{"compound": "Ag₂CdSiSeTe₃", "space_group": "Cm, #8", "system": "biaxially strained by -3.6% in the (100) plane, cell otherwise fixed", "method": "PET-OMat-S (machine-learned potential)", "lowest optical phonon at the zone centre (negative if imaginary) [cm⁻¹]": 14.44}
{"compound": "La2Br4ICl", "space_group": "Amm2", "system": "at 1 GPa", "method": "GGA-PBEsol", "remark": "without LO-TO splitting", "top optical phonon [cm⁻¹]": 208}
{"compound": "WRuCoNi", "space_group": "Pmmm, #47", "system": "+3% equibiaxial strain in (001)", "method": "r²SCAN", "lattice constant a [Å]": 3.745, "lattice constant b [Å]": 3.792, "lattice constant c [Å]": 3.620, "density [g/cm³]": 13.00, "mean distance to the nearest neighbour [Å]": 2.604, "shortest distance from Ni to its first shell of neighbours [Å]": 2.604}
{"compound": "HfZr2GeO8", "space_group": "Cmm2", "method": "LDA", "remark": "doubtful: it includes the strain energy of another functional's geometry", "energy of formation [eV per atom]": -3.30}
{"compound": "VRu₂Zn", "space_group": "P4/mmm, #123", "system": "under 4 GPa", "method": "r²SCAN", "density of states within about 0.2 eV of the Fermi level [states/eV per atom]": 0.630, "mean Fermi velocity [10⁵ m/s]": 3.755}
{"compound": "W₄Mo₂C₃Si₃", "space_group": "P3m1, #156", "method": "GGA-PBEsol", "lowest optical phonon at the zone centre (negative if imaginary) [cm⁻¹]": 65.35, "resistivity from phonons at 300 K (in the basal plane) [μΩ cm]": 45.14, "resistivity from phonons at 300 K (along c) [μΩ cm]": 215.3, "electron-phonon coupling constant λ": 0.734, "electrons' mean free path at 300 K [nm]": 3.045}
{"compound": "rhombohedral BaTiO3", "space_group": "R3m", "system": "+1.5% uniaxial strain along [11-20], other dimensions held", "method": "vdW-DF3-opt2", "energy relative to the unstrained cell [meV/atom]": 2.126, "uniaxial stress, positive in tension [GPa]": 3.632}
{"compound": "La₂PdAl₆", "space_group": "P3̄m1, #164", "method": "HISS", "density of states within about 0.2 eV of the Fermi level [states/eV per atom]": 0.452}
{"compound": "BeZn₄S₄Te", "space_group": "R3m, #160", "method": "GGA-PBEsol", "remark": "doubtful: the gap is so narrow that the bands may be inverted", "hole mass (harmonic mean over directions) [m_e]": 0.281}
{"compound": "Ga₃BiSe₄Te₂", "space_group": "Cm, #8", "method": "r2SCAN+rVV10", "theoretical band gap [eV]": 0.00}
{"compound": "V₃Cr", "space_group": "P4/mmm, #123", "method": "LDA", "remark": "without LO-TO splitting", "top optical phonon [cm⁻¹]": 311}
{"compound": "Hf₂Mn₃Ga", "space_group": "R3̄m, #166", "method": "PET-OMat-S (machine-learned potential)", "remark": "without LO-TO splitting", "top optical phonon [cm⁻¹]": 336}
{"compound": "Zr4SiC2Sb", "space_group": "P-6m2", "method": "GGA-PBEsol", "elastic constant C33 [GPa]": 263.3, "elastic constant C44 [GPa]": 117.8, "Poisson's ratio (Hill average)": 0.278, "longitudinal speed of sound in a polycrystal [km/s]": 6.228, "transverse speed of sound in a polycrystal [km/s]": 3.454, "elastic Debye temperature [K]": 449.1}
{"compound": "BaAg₂TiF₈", "space_group": "P2/m, #10", "method": "r2SCAN+rVV10", "volume [Å³ per atom]": 15.2}
{"compound": "Mg3Sc2Ru", "space_group": "P4/mmm", "method": "GGA-PBEsol", "density of states within about 0.2 eV of the Fermi level [states/eV per atom]": 0.454, "shear modulus (Hill average) [GPa]": 33.31, "Young's modulus (Hill average) [GPa]": 83.91, "elastic constant C11 [GPa]": 141.9, "elastic constant C12 [GPa]": 24.80, "elastic constant C13 [GPa]": 43.05}
{"compound": "CaAl₂Te₂Se₂", "space_group": "Pnc2, #30", "method": "MACE-MPA-0+D3(BJ) (machine-learned potential)", "shear modulus (Hill average) [GPa]": 17.74, "Young's modulus (Hill average) [GPa]": 44.65, "Poisson's ratio (Hill average)": 0.259, "longitudinal speed of sound in a polycrystal [km/s]": 3.547, "transverse speed of sound in a polycrystal [km/s]": 2.024, "elastic Debye temperature [K]": 221.1}
{"compound": "low quartz (SiO₂)", "method": "HSE", "remark": "doubtful: it includes the strain energy of another functional's geometry", "energy of formation [eV per atom]": -2.92, "expt.": "formation enthalpy = -910.7 kJ/mol (low quartz (α), 298 K)"}
{"compound": "Mg2PtAg", "space_group": "Cmmm", "method": "HSE", "energy of formation [eV per atom]": -0.59}
{"compound": "YRhCoP₂", "space_group": "I4̄m2, #119", "method": "HSE", "remark": "not the ground state", "bulk modulus [GPa]": 155}
{"compound": "HgCd2S2Te", "space_group": "P3m1", "method": "PET-MAD-S 1.6 (machine-learned potential)", "shear modulus (Hill average) [GPa]": 14.63, "Young's modulus (Hill average) [GPa]": 39.94, "elastic constant C11 [GPa]": 70.40, "elastic constant C12 [GPa]": 41.42, "elastic constant C13 [GPa]": 35.44, "elastic constant C33 [GPa]": 79.79}
{"compound": "YAgSe₂", "space_group": "P3̄m1, #164", "method": "r²SCAN", "lowest optical phonon at the zone centre (negative if imaginary) [cm⁻¹]": 39.80}
{"compound": "Hf₃TaC₄", "space_group": "Pmmm, #47", "method": "GGA-PBEsol", "volume [Å³ per atom]": 11.8}
{"compound": "Mn₃FeB₄", "space_group": "Pm, #6", "method": "AM05", "remark": "doubtful: it includes the strain energy of another functional's geometry", "energy of formation [eV per atom]": -0.54}
{"compound": "SrMg₂AuAg", "space_group": "Fmm2, #42", "method": "GGA-PBEsol", "volume [Å³ per atom]": 23.7}
{"compound": "ZrNb₂Mo₃", "space_group": "P4/mmm, #123", "method": "GGA-PBEsol", "remark": "without LO-TO splitting", "top optical phonon [cm⁻¹]": 246}
{"compound": "Ni₃N", "space_group": "P6̄m2, #187", "system": "using the Mn₃N cell parameters", "method": "v2-sregTM", "net moment [μB per atom]": 0.15}
{"compound": "VNbC₂", "space_group": "I4₁/amd, #141", "method": "GGA-PBEsol", "energy of formation [eV per atom]": -0.51}
{"compound": "Ag₂Zn₂In₂Se₃S₃", "space_group": "P1, #1", "method": "SevenNet-0+D3(BJ) (machine-learned potential)", "bulk modulus [GPa]": 56}
{"compound": "VNi", "space_group": "P2₁/m, #11", "system": "[010] axis strained uniaxially by +1.6%", "method": "r²SCAN", "density of states within about 0.2 eV of the Fermi level [states/eV per atom]": 1.180, "mean Fermi velocity [10⁵ m/s]": 2.553, "energy relative to the unstrained cell [meV/atom]": 2.951, "uniaxial stress, positive in tension [GPa]": 4.942}
{"compound": "Y₄CuAg₃Sn₂", "space_group": "Cm, #8", "method": "HISS", "volume [Å³ per atom]": 23.3}
{"compound": "Rb2LaBiS4", "space_group": "P2/m", "method": "r2SCAN+D4", "remark": "without LO-TO splitting", "top optical phonon [cm⁻¹]": 260}
{"compound": "VNb₂", "space_group": "P3̄m1, #164", "method": "HSE", "remark": "doubtful", "mean Fermi velocity [10⁵ m/s]": 3.166}